Simulation summary

[HSE] wurtzite ZnO in P63mc, F on O's site next to a vacancy of Zn, charge +1, spin 1, about Cs symmetry, nucleus: Zn with 4 O at 1.94 to 2.01 Å, 2.01 Å from the atom with the most spin, mean of 2 alike, the lower in isotropic coupling's size of 2 such (remark: the isotropic part lacks core polarization): isotropic part of the zinc-67 hyperfine coupling = -9.43 MHz, ⁶⁷Zn dipolar hyperfine coupling T (A∥ = a_iso + 2T) = 1.15 MHz